Computed values

## Ga replacing Al near the interface of an amorphous Al2O3 layer on amorphous In3GaZn2O8, within a-Al2O3, 5.1 Å beyond interface 1, first shell of 5 O
TASK results
remark: one site in one model; shallow levels aren't counted
equilibrium charge state over the entire bandgap of amorphous In3GaZn2O8: 0.00 e

## amorphous HfO2/amorphous In3GaZn2O8 heterostructure, O atom (bonded to 1 In at 2.02 Å and 2 Hf at 2.11 to 2.12 Å; 2.4 Å from the defect's centre; 0.3 Å into the amorphous In3GaZn2O8 from the interface) at an O vacancy (charge 0; 0.7 Å into the amorphous In3GaZn2O8 from the interface) in a stack
PBEsol ΔSCF on HSE06 geometries results
remark: atoms' shifts narrowly missed their lab check; one small model of the interface
O 1s binding energy shift relative to the average inside the defect-free amorphous In3GaZn2O8: -0.35 eV
O 1s initial-state shift with respect to the average binding energy in the interior of the amorphous In3GaZn2O8 without the defect: -0.37 eV
O 1s final-state shift, referenced to the mean peak position in the interior of the pristine amorphous In3GaZn2O8: 0.02 eV

## gaseous MgH(NH2), name: amidohydridomagnesium
binary-encounter-Bethe (BEB) theory on Hartree-Fock orbitals with an ωB97M-V threshold results
remark: this method missed its lab check
total electron ionization (EI) cross-section maximum: 6.28 Å²

## rhombohedral bismuth telluride, Mg-on-Bi substitution, μi = μi(pure element) for every species
HSE06 results
remark: not checked against measurements
E_form (EF at midgap): -1.24 eV
favoured charge state with the Fermi energy at the middle of the band gap: -1 e
formation energy E_f of the defect with charge -1 for a Fermi level at the top of the valence band: -0.80 eV

## product complex of the gas-phase abstraction Ti(N(CH3)2)2Cl2 + SiH3 → Ti(N(CH3)2)2Cl + SiH3Cl, doublet spin state
ωB97X-D3(BJ) results
S_rel (298 K, 1 bar, separated reactants as zero): -142.3 J/(mol K)
sum of Hirshfeld charges on the atoms of the first reactant: -0.17 e
net spin population (α − β) on the first reactant moiety: 0.99

## clean Si(001)-2×1, strained by +3.0% in its plane, neutral Al atom on Si's site, 2.51 nm² cell
r2SCAN+rVV10 results
remark: this method missed its lab check; a bare dimer is flat rather than buckled in some state; a structure isn't fully relaxed; on this stretched face a flat dimer may be lower; the reference has a trapped carrier, so it depends on that one's depth
segregation energy from layer 9 to the surface layer, negative if favorable: -1.28 eV
ΔE(9→2), negative when favorable: -0.75 eV
third-layer segregation energy between the dimer rows, referenced to the ninth layer, negative if favourable: -0.64 eV
segregation energy from layer 9 to layer 4 (between dimer rows), negative if favorable: -0.43 eV
energy change on moving the atom from the ninth to the sixth layer: -0.17 eV

## wurtzite gallium nitride (P6_3mc), Cd-on-Ga substitution adjacent to an Al-on-Ga substitution, charge 0, spin 1/2, about Cs symmetry, nucleus: N with 3 Ga at 1.94 to 1.95 Å and 1 Cd at 2.26 Å, with the most spin
r2SCAN on HSE06 geometries results
remark: in a test radical the isotropic part was over 25% off the all-electron value
a_iso(¹⁴N): 25.9 MHz
nitrogen-14 anisotropic hyperfine parameter (A∥ − a)/2: 19.1 MHz

## beta-Ga2O3 (C2/m), Ca on Ga's site next to a vacancy of O, on the O site with 3 Ga neighbours at a mean 1.91 Å and the Ga site with 6 O neighbours at a mean 2.00 Å, net spin 0 μB at charge +1 and 1 μB at charge 0
HISS results
remark: one charge is never the lowest (negative U); one vibration describes it poorly; from an extrapolated curve; such values missed their lab check
Huang–Rhys factor on the q = 0 potential energy surface, starting from the q = +1 structure: 95

## bare (110) facet of InP, etch step *PH2 + *PH → *P + PH3(g) (PH3 forming from PH2 and a neighbouring PH; once the site has reacted with 3 HCl), in-plane supercell area: 1.47 nm2
r2SCAN+rVV10 results
remark: not checked against measurements; other bonds change too; the initial surface may have a lower form; the reference surface relaxed to a lower form
reaction energy to the separated products, at the best site found: 1.00 eV

## MFM capacitor at V = 0 (film: Pca21 Hf0.5Zr0.5O2 (001), both electrodes: W (110)), 8 cation planes thick, ordered alloy, bcc W strained to fit the film, abrupt single-domain model, polarization counted from cubic fluorite, with V in place of all the outermost cations and 1/2 O added for each outermost cation at its top interface, polarized away from the top interface, planes counted from the interface that the polarization points away from
r2SCAN+rVV10 results
remark: not checked against measurements
DOS at the Fermi level in cation layer 1: 2.4 per eV per cation
DOS at the Fermi level in cation layer 2: 0.082 per eV per cation
DOS at the Fermi level in cation layer 3: 0.0033 per eV per cation
DOS at the Fermi level in cation layer 4: 0.00025 per eV per cation
DOS at the Fermi level in cation layer 5: 6.4e-05 per eV per cation
DOS at the Fermi level in cation layer 6: 0.00058 per eV per cation

## arsenic selenide (C2/m), Cd-on-As substitution, 4i site, CN = 6 (Se), mean d = 2.68 Å
HSE06 + a hydrogenic model with r2SCAN's band mass results
remark: this method missed its lab check
(0/1−) acceptor level above the valence band: 0.00 eV
(0/1−) acceptor level below the conduction band: 1.02 eV

## amorphous InZnO_x (In/Zn = 1/3), Zn atom (bonded to 4 O at 1.93 to 2.07 Å), pristine structure from quench run 5
r2SCAN results
remark: such values missed their lab check; a learned potential made the glass
C_Q(⁶⁷Zn): 21.0 MHz
asymmetry parameter η of the electric field gradient tensor: 0.80

## SiO2 (amorphous, OH coverage 4.1 nm⁻²), reaction O-SiH2Me* + H2O → O-SiHMe(OH)* + H2 (co-reactant's ligand exchange; following O-H* + SiH3Me → O-SiH2Me* + H2; the grafted Si is bonded to one O of the surface), computational cell spanning 1.45 nm^2
HSE06-D3(BJ)//r2SCAN+rVV10 results
remark: one patch of a glass that a learned potential made
computed thin-slab band gap with surface states for the starting surface: 7.13 eV
energy of the slab's highest occupied state with respect to vacuum prior to reaction: -8.93 eV
slab LUMO energy relative to vacuum before the reaction step: -1.80 eV
computed thin-slab band gap including surface states at the transition state: 5.79 eV
computed thin-slab Eg including surface states after reaction and desorption of any gaseous byproduct: 6.96 eV
slab HOMO energy vs. vacuum after reaction (any gas-phase product removed): -8.41 eV

## splitting of surface-bound NiCl2 into adsorbed NiCl and one chlorine adatom on the silicon-terminated (111) face of NiSi2 precovered with 6.1 iodine atoms per square nanometer, periodic surface cell of 1.15 square nanometres
r2SCAN+rVV10//rev-vdW-DF2 results
remark: the same calculation in rev-vdW-DF2 missed its lab check on clean surfaces' barriers; an adsorbed state may be short-lived; further bonds break past the saddle
reverse barrier referenced to the products adsorbed separately: 0.43 eV

## bare Pd(111), C atom (in C2H5; bonded to 3 H and C) of the adsorbed product of the step ZnEt2 → ZnEt* + Et*, coverage 0.95 per nm²
PBEsol ΔSCF on r2SCAN+rVV10 geometries results
remark: its lab check passed, but had no case like this; the product may have lower forms
C 1s binding energy (referenced to the Fermi level, calibrated to one measured line): 283.75 eV

## amorphous Ga-Zn oxide (Ga:Zn = 1:2), O atom (bonded to 1 Ga and 3 Zn; to 1 Ga and 2 Zn without the defect; 2.79 Å from the defect) at interstitial H (charge -1; as a hydroxyl; nearest metals Zn at 2.2 Å, Zn at 2.4 Å, Zn at 2.5 Å, Zn at 2.6 Å and Zn at 2.7 Å)
HSE06 on r2SCAN geometries results
remark: such values missed their lab check; a learned potential made the glass; metals trap two of the electrons, and in HSE06 such forms are almost never as stable as charge +1; includes a lasting rearrangement of the glass
¹⁷O NMR quadrupolar coupling parameter C_Q: -3.44 MHz